We ran DFT-HSE06 on Zr$_{\mathrm{Bi}}^{0}$ in Bi$_2$VZr$_3$Hf$_3$ (P31m, no. 157) (supercell of 27 atoms) (remark: doubtful: the average over energy may be far from the value at the Fermi level itself, and can even change the other way) and found that its D(E) averaged from about 0.4 eV below to about 0.4 eV above E$_F$ is 0.655 states/eV per atom.
We ran DFT-PBEsol on Nb$_{\mathrm{Ir}}^{0}$ in RhIrNb$_2$ (P4/mmm, no. 123) (supercell of 32 atoms) and found that its D(E) averaged from about 0.4 eV below to about 0.4 eV above E$_F$ is 0.785 states/eV per atom.
We ran PBEsol+DMFT on Cu$_2$Ni$_2$Co (P$\bar{3}$m1, no. 164) and found that its max. long-lived d moment (PM state) is 0.976 Bohr magnetons and its max. instantaneous d moment is 1.658 Bohr magnetons.
We ran DFT-HSE06 on La substituting for Sr in SrYIr4 (F-43m) (1 in 4) and found that its D(E) averaged from about 0.4 eV below to about 0.4 eV above E$_F$ is 0.562 states/eV per atom.
We ran PET-MAD-S 1.6 (machine-learned potential) on Ag$_{\mathrm{Sn}}^{0}$ (site 1 of 3) in Sn$_4$AlAg$_3$Sr$_2$ (P$\bar{4}$m2, no. 115) (30 atoms per supercell, pure elements as reference) and found that its defect formation energy is 0.31 eV.
When the (110) surface of Sr2CdSb2 (Cmc21) (9.1 Å film) is calculated with DFT-PBEsol, the ionization energy is 3.18 eV.
When Va$_{\mathrm{Pt}}^{0}$ (site 3 of 4) in Sn$_2$InPt$_9$ (P4/mmm, no. 123) (supercell of 24 atoms) is calculated with SCAN+rVV10, the D(E) averaged from about 0.4 eV below to about 0.4 eV above E$_F$ is 0.443 states/eV per atom.
We ran SCAN+rVV10 on the (001) surface of RuYO$_4$ (P2$_1$/c, no. 14) (10.8 Å thick layer) (remark: doubtful: it includes the strain energy of another functional's geometry) and found that its specific surface energy is 1.38 J/m^2.
When Va$_{\mathrm{Al}}^{0}$ (next to 8 Al and 4 Cu) in Al$_6$CuTa (P4/mmm, no. 123) (32 atoms per supercell, pure elements as reference) is calculated with r2SCAN-L (remark: doubtful: it includes the strain energy of another functional's geometry), the defect formation energy is -0.24 eV.
When TaNb4Se2S2 (C2/m) is calculated with DFT-r2SCAN, the unit-cell parameter a is 13.73 Å, the b-axis lattice constant is 3.379 Å, the unit-cell edge length c is 9.565 Å, the mass density is 7.933 g/cm³, the mean nearest-neighbour (NN) spacing is 2.553 Å and the lattice angle β of the conventional cell is 133.0 degrees.
We ran PBE0 on LiC$_2$O$_2$ (C2/m, no. 12) and found that its calculated largest E$_g$ near the Fermi energy is 4.482 eV and its calculated highest occupied to lowest unoccupied eigenvalue gap is 4.482 eV.
When the (100) surface of lanthanum diselenide (Immm, no. 71) (8.6 Å thick layer) is calculated with TASK, the conduction band minimum below the vacuum level is 3.39 eV.
When a (10$\bar{1}$1) thin film of Ga$_3$Ba (thickness: approx. 7 Å) is calculated with DFT-PBEsol, the D(E) averaged from about 0.2 eV below to about 0.2 eV above E$_F$ is 0.660 states/eV per atom.
When Sn$_{\mathrm{Mo}}$ in scheelite-type barium molybdate (1 in every 8 substituted) is calculated with AM05, the net magnetic moment of the simulation cell (spin only) is 2.001 Bohr magnetons and the largest atomic spin magnetic moment is 0.334 Bohr magnetons.
We ran DFT-r2SCAN on M'-yttrium tantalate (P2/c, no. 13) and found that its mean interatomic distance between yttrium and its 8 nearest neighbouring atoms is 2.373 Å.
We ran DFT-PBEsol on the (010) surface of yttrium niobate (P2/c, no. 13) (10.8 Å thick layer) and found that its conduction band minimum below the vacuum level is 3.88 eV.
When Nb$_{\mathrm{Ti}}$ (13-fold site) in In$_3$Ti$_9$O$_2$ (P$\bar{3}$m1, no. 164) (1 in every 18 substituted) is calculated with DFT-PBEsol, the D(E) averaged from about 0.4 eV below to about 0.4 eV above E$_F$ is 0.964 states/eV per atom.
We ran r2SCAN+D3(BJ) on a nanosheet of CdAt$_2$ (R$\bar{3}$m, no. 166) (2-layer-thick film) and found that its conduction band minimum below the vacuum level is 3.89 eV.
When the (110) surface of InIr$_4$Y$_5$ (P4/mmm, no. 123) (4.7 Å thick layer) is calculated with PET-OMAD-S (machine-learned potential), the specific surface energy is 1.13 J/m^2.
When ScRbGeBr$_6$ (P312, no. 149) is calculated with DFT-PBEsol, the K$_0$ is 13 GPa.
When the (001) surface of MoGaO$_4$F (P4/nmm, no. 129) (8.0 Å thick layer) is calculated with SCAN+rVV10 (remark: doubtful: it includes the strain energy of another functional's geometry), the specific surface energy is 0.44 J/m^2.
When the (001) surface of Sc$_2$YTe$_4$ (C2/m, no. 12) (6.4 Å thick layer) is calculated with DFT (LDA), the D(E) averaged from about 0.2 eV below to about 0.2 eV above E$_F$ is 0.606 states/eV per atom.
We ran r2SCAN+SOC on the (11$\bar{2}$0) surface of rubidium hexafluorobismuthate (R$\bar{3}$, no. 148) (11.7 Å thick layer) and found that its specific surface energy is 0.12 J/m^2.
We ran PET-OMat-S+D3(BJ) (machine-learned potential) on Ga$_7$As$_5$Sb$_2$ (R3m, no. 160) and found that its formation energy is -0.21 eV per atom.